thermal atomic layer deposition of Rh on Rh(111) using [RhCl(CO)2]2 and Zn(C2H5)2, doses: 10 Pa for 2 s then 100 Pa for 10 s, with 5 s purges | a mean-field microkinetic model on r2SCAN+rVV10//rev-vdW-DF2 (worse than guessing on published processes) (remark: this model missed its lab check; the model has no sink for the precursor's carbon, so any that stays limits growth; saturation is unsure, as dense layers rebuild the surface; the slab's lower magnetic state isn't used; the cycles deposit an excess of the co-reactant's metal, off the film's composition, with solid C favoured; the co-reactant alone keeps depositing its own metal; the outcome rests on a by-product's vapour pressure, which is very unsure) | net growth per cycle (GPC) of Rh at 200 °C: 1.6 atoms/nm²
gas-phase reaction Al(N(CH3)2)Br2 → Al(CH3NCH2)Br2 + H | PBE0-D3(BJ) (remark: not checked against measurements) | enthalpy of reaction at 298 K: 369.4 kJ/mol | ΔS_reaction (T = 298 K, P = 1 bar): 137 J/(mol K)
alpha-gallium nitride, iridium atom occupying a gallium lattice site (Ir_Ga), q = +2, without phonon-carrier scattering, orientational average | r2SCAN + T-matrix and Boltzmann transport (remark: this method missed its lab check on dopants that give free carriers; the defect's scattering is probably a little low) | defect concentration at which κ_latt(300 K) is 10% below its defect-free value: 2.4e+18 cm^-3 | defect concentration at which κ_latt(300 K) is 50% below its defect-free value: 4.2e+19 cm^-3
Al8Mo3 [C2/m], randomly placed Mo atoms on Al sites, 6.1 per 100 lattice sites, or 8% of the Al sites | LDA on PBEsol geometries | g(EF), electronic density of states per atom at the Fermi level: 0.34 states/(eV atom)
amorphous oxide with a metal composition of In:Ga:Zn = 2:1:1, O atom (neighbours Ga at 1.82 Å (which has 4 O), In at 2.08 Å (5 O), In at 2.23 Å (6 O); 3.39 Å from the defect) at an O vacancy (charge 0; the missing O was bonded to 3 In and 1 Zn; nearest metals Zn at 1.7 Å, In at 1.8 Å, In at 2.2 Å, In at 2.6 Å and Zn at 3.5 Å) | HSE06 on r2SCAN geometries (remark: such values missed their lab check; a learned potential made the glass) | ¹⁷O C_Q: 4.30 MHz | η (EFG): 0.62
AlN(10-10), with one NH2 on each top Al and one H on each top N, after adsorbing 2.2 HF per nm², simulation cell with a 0.93 nm² cross-section parallel to the surface | r2SCAN+rVV10 | highest occupied state of the slab's upper half relative to the vacuum level: -5.33 eV | LUMO level of the upper half of the slab relative to vacuum: -0.96 eV
N at a (20-21)[1-210] STGB in hcp Ru, solute concentration per unit boundary area: 1.39 nm⁻² | PBEsol (remark: the same calculation in r2SCAN missed its lab check) | segregation energy at the most stable site, relative to the most stable site in bulk Ru (negative = bound): -1.32 eV
gaseous Pt(MeCp)Me3, name: trimethyl(methylcyclopentadienyl)platinum | PBE0-D3(BJ)//ωB97X-D3(BJ) (remark: not checked against measurements) | IP_vert: 7.73 eV | IE_ad: 7.38 eV | adiabatic electron affinity EA_ad (anion undergoes rearrangement): 0.24 eV | vertical detachment energy (VDE) of the structurally rearranged anion: 2.73 eV
thermal atomic layer deposition of Mo on Mo(110) using Mo(C6H6)(CO)3, CH3CH2I and H2, pulsed in that order, doses: 10 Pa for 2 s then 100 Pa for 10 s then 100 Pa for 10 s, with 5 s purges | a mean-field microkinetic model on rev-vdW-DF2 (worse than guessing on published processes) (remark: this model missed its lab check; the model has no sink for the precursor's carbon, so any that stays limits growth; no growth of Mo, with solid MoC favoured; that may be false, as this functional puts deposition too far uphill; the lack of growth may be false, as a ligand can't leave in the model) | net growth per cycle (GPC) of Mo at 100 °C: 0.00 atoms/nm²
scission of AlHF* into AlH* and F* on γ-TiAl(110) terminated by Al | harmonic transition-state theory on optB88-vdW//rev-vdW-DF2 (remark: the same calculation in rev-vdW-DF2 missed its lab check on barriers) | log₁₀ of the forward rate constant kf (s⁻¹) at 200 °C: 8.1 | log₁₀ of the forward rate constant kf (s⁻¹) at 300 °C: 8.9 | log₁₀ of the forward rate constant kf (s⁻¹) at 400 °C: 9.6 | common logarithm of the rate constant of the back reaction in s⁻¹ per site, at 300 °C and unit coverages: 11.0
an extra Na atom in amorphous TiSi2O6, charge +1, mean over cells | r2SCAN (remark: a learned potential made the glass) | Bader charge of Na in the initial-state minimum before the hop: 0.92 e | total magnetisation at the starting point of the migration path: 0 μB | first-neighbor distance of Na at the starting point of the migration path: 2.41 angstrom | strain energy of the glass in the initial state of migration: 0.41 eV
aqueous [Hf(C6H5O7)(OH)(H2O)3], distorted capped trigonal prismatic, singlet, ligand bound by 1 alcohol O and 2 carboxyl O, protonated at carboxyl O; ligand, in any protonation state: citrate | B3LYP-D4/C-PCM with no outer waters | harmonic frequency of the highest-energy normal mode: 3833 cm-1
gas-phase ion-pair formation e⁻ + PH2(NEtMe) → PH(NEtMe)⁺ + H⁻ + e⁻ | ωB97M-V//ωB97X-D3(BJ) (remark: not checked against measurements) | thermodynamic threshold energy at 0 K: 8.90 eV
a-Ga-Zn-O (cation ratio Ga:Zn = 1:5), Zn atom (bonded to 4 O; 3.69 Å from the defect) at an O vacancy (charge +2; the missing O was bonded to 1 Ga and 3 Zn; nearest metals Zn at 2.1 Å, Zn at 2.2 Å, Zn at 2.3 Å, Ga at 2.4 Å and Zn at 3.5 Å) | HSE06 on r2SCAN geometries (remark: such values missed their lab check; a learned potential made the glass; includes a lasting rearrangement of the glass) | QCC C_Q for Zn-67: 20.6 MHz
amorphous oxide with a metal composition of In:Ga:Zn = 1:3:6, O atom (bonded to 2 In and 1 Zn at 1.90 to 2.11 Å), quenched sample no. 3, free of defects | LAK on r2SCAN geometries (remark: such values missed their lab check; a learned potential made the glass) | ¹⁷O C_Q: 5.44 MHz
atomic Cl adsorbed on Ni/Si-terminated NiSi(010) (axes b < a < c) | rev-vdW-DF2 | adsorption-induced change in zero-point energy: 0.03 eV | Bader net charge Q_ads: -0.74 e | ΔWF on adsorption, 1.16 nm² per adsorbate: 0.14 eV | largest harmonic frequency of the adsorbed species: 303 cm-1
dissociative electron ionisation of an isolated HfOCl2 molecule into HfCl2⁺, atomic oxygen and 2 outgoing electrons | r2SCAN-D4//ωB97X-D3(BJ) (remark: not checked against measurements) | thermodynamic threshold energy at 0 K: 14.80 eV
methyl-terminated amorphous SiO2 (model SiOCH, 2.8 Si-CH3 nm⁻² and 1.4 OH nm⁻²) with MoCl5 chemisorbed via O-H* + MoCl5 → O-MoCl4* + HCl, H2 adsorbed, cell footprint 1.45 nm² | optB88-vdW//r2SCAN+rVV10 (remark: not checked against measurements; one patch of a glass that a learned potential made; the reference surface relaxed to a lower form; the slab may have a lower form) | adsorption energy for molecular (undissociated) adsorption, negative if favourable: -0.04 eV
propene adsorbed on hydroxylated α-Al2O3(0001), with 15.3 bridging OH per nm², 0.73 intact molecules per nm² | RPBE-D3//r2SCAN+rVV10 (remark: not checked against measurements) | adsorption energy (negative if bound): -0.43 eV
amorphous InGaZnO4, Zn atom (bonded to 4 O; 3.92 Å from the defect) at interstitial H (charge +1; as a hydroxyl; nearest metals Zn at 2.3 Å, Zn at 2.3 Å, Zn at 2.5 Å, In at 2.6 Å and Ga at 2.9 Å) | HSE06 on r2SCAN geometries (remark: such values missed their lab check; a learned potential made the glass) | QCC C_Q for Zn-67: 24.2 MHz
OH/H-terminated Si(100)-(2×1) (one of each per dimer, all OH on the same side of the dimer row), Mo(CO)6 adsorbed, cell footprint 1.18 nm² | transition-state theory on optB88-vdW//r2SCAN+rVV10 (remark: not checked against measurements) | log10(k_des/s⁻¹) for molecular desorption at 150 °C: 11.0 | log10(k_des/s⁻¹) for molecular desorption at 250 °C: 12.2 | log10(k_des/s⁻¹) for molecular desorption at 350 °C: 12.9
metathesis reaction SiCl4 + AlH3 → SiHCl3 + AlH2Cl in the gas phase | PBE0-D3(BJ)//ωB97X-D3(BJ) (remark: not checked against measurements) | 298 K enthalpy of the transition structure for elementary step 2 of 2 on the singlet PES relative to infinitely separated reactants: -4.6 kJ/mol
gaseous fluorodimethylaluminium (AlMe2F), C atom (bonded to 3 H and Al; one of 2 alike), isolated molecule | r2SCAN+rVV10 | d(C–H): 1.09 angstrom | d(C–Al): 1.94 angstrom
4H-SiC(0001) with a full monolayer of hydrogen atop the surface silicon atoms, C atom (in C3H9Si; bonded to 3 H and Si; one of 3 alike) of the adsorbed product of the step Si-H* + SiMe3(NMe2) → Si-SiMe3* + HNMe2, surface coverage 1.02 nm⁻² | PBEsol ΔSCF on r2SCAN+rVV10 geometries (remark: its lab check passed, but had no case like this; the product may have lower forms) | EB(C 1s) (adsorbate-free surface E_vac = 0, calibrated to one experimental line): 288.87 eV | C 1s core-level shift with respect to the substrate line: 0.71 eV
N2H4 adsorbed on β-Si3N4(0001) with 6.0 OH and 6.0 NH per nm², coverage 0.67 per nm², intact | HSE06-D3//r2SCAN+rVV10 (remark: not checked against measurements; the surface is metastable, as it has a lower form) | adsorption energy (negative if bound): -0.87 eV
clean RuAl(110), surface Ru atom (bonded to 6 Al and 4 Ru, and to 2 C of the adsorbate; 0.2 Å above the adsorbate-free surface's top heavy atom) beside intact adsorbed tricarbonyl(1,3-cyclohexadiene)ruthenium, surface coverage 1.00 nm⁻² | RPBE ΔSCF on r2SCAN+rVV10 geometries (remark: its lab check passed, but had no case like this; its calibration, in a metal, may not carry over) | binding energy of the Ru 3d5/2 photoemission line (zero at the Fermi level, calibrated using one measured line): 279.27 eV
transition state of the gas-phase ligand metathesis of MoF5 with Si2H6 yielding MoHF4 and SiH3SiH2F, reaction path with spin multiplicity 2 | ωB97X-V | forming Si–F bond length: 1.94 angstrom | Mayer bond order of the forming Si-F bond: 0.47
wurtzite-type AlN with lithium substituted on 12.5% and tantalum on 12.5% of the cation sites, fully relaxed, single Al36Li6Ta6N48 SQS | HSE06 | basal-plane static dielectric constant at fixed strain: 10.76 | c-axis static dielectric constant, strain-clamped: 18.43
gas-phase dissociative ionization e⁻ + SnH2(OMe)2 → SnH2(OMe) + OCH3⁺ (rearranged) + 2 e⁻ | ωB97M-V//ωB97X-D3(BJ) (remark: not checked against measurements) | thermodynamic threshold energy at 0 K: 10.47 eV
substitutional Ti on the Al site at the Σ3 (111)[1-10] symmetric tilt grain boundary of CsCl-type RhAl, Al-site substitution at the loosest site, GB area per solute 0.61 nm² | r2SCAN (remark: not checked against measurements) | ΔE_seg from a substitutional site in bulk RhAl (negative = attractive): 0.26 eV
SiCl3OH on tetragonal WSi2(112) with Si termination | optB88-vdW//rev-vdW-DF2 (remark: the same calculation in rev-vdW-DF2 missed its lab check on binding energies) | free energy of adsorption with harmonic vibrational contributions at 200 °C and 10 Pa: 0.66 eV | free energy of adsorption with harmonic vibrational contributions at 300 °C and 10 Pa: 0.91 eV | free energy of adsorption with harmonic vibrational contributions at 400 °C and 10 Pa: 1.16 eV
cubic diamond (carbon), substitutional titanium dopant (Ti_C), charge -1, spin 1/2, about D2d symmetry, nucleus: Ti with 12 C at 1.85 to 2.58 Å, part of the defect and with the most spin | HSE06 (remark: not checked against measurements) | ⁴⁷Ti quadrupolar coupling constant: 26.2 MHz | quadrupole asymmetry parameter: 0.00